r²SCAN gives Cs12Ag5BiAuTa5Te20Se4 (C2) a K<sub>0</sub> of 12 GPa.
r2SCAN+rVV10 predicts that star-of-David phase of 1T-TaS<sub>2</sub> (P-3) has a heat of formation of -1.2 eV/atom. Experiment gives TaS2 (phase not stated) a formation enthalpy of -354 kJ/mol, or -1.223 eV/atom (298.15 K).
r²SCAN predicts that tetragonal TiMo<sub>2</sub>Sn (P4/nmm) has a heat of formation of 0.0 eV/atom.
r²SCAN predicts that monoclinic NaLi<sub>5</sub>Ni<sub>6</sub>Sn<sub>6</sub> (P2<sub>1</sub>/m) has a ρ<sub>calc</sub> of 6.44 g/cc, a signed distance to the hull of all other phases (positive above) of 50 meV/atom, a crystal binding energy relative to isolated atoms of 3.39 eV/atom and an electronic density of states at the Fermi level N(E<sub>F</sub>) of 0.38 per eV per atom.